Computed values

* the aqueous cleavage of the Si-H bond of Si(NH2)3-H (a cluster model of hydrogen-rich nitride or polysilazane) by OH⁻, 3 further explicit waters, etchant at 1 mol/L, associative path: r2SCAN-D4/SMD//B3LYP-D4 (remark: this method missed its lab check) ΔG(separated reactants → reactant complex) at 25 °C 25.8 kJ mol⁻¹, activation free energy ΔG‡ from the isolated reactants to TS1 at 25 °C (H transfer with formation of the Si-O bond) 55.2 kJ mol⁻¹, relative Gibbs energy of intermediate 1 (adduct, 25 °C, separated reactants = 0) 24.0 kJ mol⁻¹, Gibbs energy of the Si–H cleavage transition state (TS2) at 25 °C measured from the reactants at infinite separation 49.4 kJ mol⁻¹, ΔG(separated reactants → Int2) at 25 °C, with the bond cleaved and a new substituent on the central atom 8.5 kJ mol⁻¹, Gibbs free energy of TS3 (H transfer) relative to the separated reactants at 25 °C 5.7 kJ mol⁻¹